Formula, Symmetry, System, Method, Remark, Result, experiment
UAgSi, P63/mmc, -, DFT (LDA), doubtful: it includes the strain energy of another functional's geometry, E_form 0.0 eV atom⁻¹, -
KRb₃Li₄Te₄, Amm2, -, DFT-PBEsol, -, energy relative to the I4mm ordering -0.009 meV atom⁻¹, -
germanium disulfide, P4₁2₁2, -, mBJ, -, electron band mass 0.82 m₀, -
Ca₂CoNi₃P₄, P4̄m2, -, DFT (LDA), doubtful: the smearing may have much effect on the result, average DOS within approximately ±0.2 eV of the Fermi level 0.744 states/eV per atom; maximum atom-resolved spin moment 0.024 Bohr magnetons, -
CoB, I41/amd, -1% biaxial strain in the (001) plane, DFT-PBEsol, "doubtful: the average over energy may be far from the value at the Fermi level itself, and can even change the other way", average DOS within approximately ±0.2 eV of the Fermi level 0.703 states/eV per atom, -
Cu₃AsCl₃, Pm, -, PET-OMAD-S (machine-learned potential), without LO-TO splitting, top zone-centre optical mode 291 cm-1, -
Ag2FeSiS4, Pc, spins parallel, hybrid DFT (HSE06), -, maximum atom-resolved spin moment 3.459 Bohr magnetons, -
CeIrAl₄Ga₂, P4/mmm, applied [110]–[001] shear of +6.75%, hybrid DFT (HSE06), -, calculated energy band gap 0.0 eV, -
Tl₆WO₁₂, R3̄, cell parameters taken from La₆WO₁₂, DFT-PBEsol, -, average DOS within approximately ±0.4 eV of the Fermi level 0.455 states/eV per atom, -
Mn3CuPtNi7, Pmmm, -, PET-OMat-S (machine-learned potential), without LO-TO splitting, top zone-centre optical mode 278 cm-1, -
Hf₂PtS₆, R3̄, cell parameters taken from Hf₂PtSe₆, rev-vdW-DF2, -, modulus of rigidity (Hill average) 11.89 GPa; modulus of elasticity (Hill average) 27.80 GPa; c11 82.66 GPa; c12 21.35 GPa; c13 -0.70 GPa, -
Li₂SnI₄, P1, "P1-ordered, unlike-pair fraction 38%", DFT-PBEsol, -, E_form -1.1 eV atom⁻¹, -
Li₃AuTe₂, I4₁32, -, SevenNet-0 (machine-learned potential), -, bulk elastic modulus 11 GPa, -
C₄H₅N₃O₂, P1, uniaxial strain ε = -2% along [010], HSE06+D3, -, calculated smallest valence-to-conduction band gap at the same k-point 3.351 eV; hole effective mass (harmonic mean over directions) 1.574 m₀; strain energy per atom 0.699 meV atom⁻¹; axial stress under uniaxial loading (tensile positive) -0.706 GPa, -
SrCaMgAl₇, P4̄m2, under an applied pressure of 4 GPa, DFT (r2SCAN), -, a-axis lattice constant 4.295 angstrom; cell length c 22.57 angstrom; ρ 2.719 g/cm³; ⟨dNN⟩ 2.727 angstrom; distance from calcium to the closest atom in its first coordination shell 3.270 angstrom; longest center-to-vertex distance in the Ca coordination polyhedron 3.586 angstrom, -
Ti₃Pt₃GeSi₂, Imm2, -, RPA@r²SCAN, -, E_form -0.9 eV atom⁻¹, -
Rb₂HCl, P4/mmm, -, hybrid DFT (HSE06), -, calculated smallest valence-to-conduction band gap at the same k-point 4.531 eV; hole effective mass (harmonic mean over directions) 1.555 m₀, -
WIrNi₄, F4̄3m, "(001) biaxial strain, ε = -0.5%", DFT-PBEsol, -, average DOS within approximately ±0.2 eV of the Fermi level 1.046 states/eV per atom; strain energy per atom 0.995 meV atom⁻¹; mean in-plane normal stress in the tension-positive convention -2.644 GPa, -
Ba₃Sr₂Nb₄O₁₅, P3m1, -, SevenNet-0+D3(BJ) (machine-learned potential), -, E_form -2.9 eV atom⁻¹, -
NpSn₃, P4/mmm, "(100) biaxial strain, ε = +1%", MGGAC, -, average DOS within approximately ±0.4 eV of the Fermi level 0.492 states/eV per atom; maximum atom-resolved spin moment 3.809 Bohr magnetons, unstrained NpSn3 (Pm-3m): ordered moment 0.28 μB (for Np)
infinite-layer LaNiO₂, -, uniaxial strain ε = +2.4% along [001], DFT (r2SCAN), -, net spin moment 0.2 μB per atom, -
RhPt₅, P4/mmm, "(001) biaxial strain, ε = +1.5%", r²SCAN-L, -, calculated energy band gap 0.0 eV, -
SrAg₂SnS₃Se, P2₁, -, DFT-PBEsol, -, photon energy at which the absorption coefficient reaches 10 μm⁻¹ 1.816 eV; R(589 nm) 30.04 %; n at 589 nm 3.287; optical extinction coefficient at a wavelength of 589 nm 0.643; n at 193 nm 1.821; optical extinction coefficient at a wavelength of 193 nm 1.994, -
Ca₂GeS₄, P2₁/m, -, DFT-PBEsol, -, volume per atom 22 Å³ per atom, -
Fr₂AgCl₆, Fm3̄m, -, DFT (r2SCAN), -, volume per atom 31 Å³ per atom, -
GaIn₄AsSb₄, R3m, uniaxial strain ε = +1% along [0001], DFT-PBEsol, -, average DOS within approximately ±0.2 eV of the Fermi level 0.078 states/eV per atom; strain energy per atom 0.724 meV atom⁻¹; axial stress under uniaxial loading (tensile positive) 0.726 GPa, -
B8 beryllium selenide, -, under an applied pressure of 8 GPa, HISS, -, calculated smallest valence-to-conduction band gap at the same k-point 3.857 eV; hole effective mass (harmonic mean over directions) 0.370 m₀, "BeSe (zincblende, F-43m) at ambient pressure: smallest direct gap 5.5 eV (direct gap at zone centre)"
C₆H₉N₃S₂, P2₁, "(001) biaxial strain, ε = -1.5%", DFT (LDA), -, electron band mass 1.90 m₀, -
HfBi, P6₃/mmc, -, rVV10, -, average DOS within approximately ±0.2 eV of the Fermi level 0.603 states/eV per atom, -
HfMo2Se2Te4, P3m1, -, r²SCAN+rVV10, -, E_form -0.6 eV atom⁻¹, -
Sr₂Ti₂SnO₈, C2/m, -, r²SCAN+rVV10, doubtful, hole effective mass (harmonic mean over directions) 1.806 m₀, -
ε-dititanium nitride, P4₂/mnm, applied [110]–[001] shear of +4.5%, PET-OMat-S (machine-learned potential), -, strain energy per atom 10.55 meV atom⁻¹; tangential stress 6.142 GPa, -